With r2SCAN, we obtain for a free-standing 2D crystal of ZrTiSn2S8 (+3% biaxial strain in its plane) an ionization potential (IP) of 7.06 eV.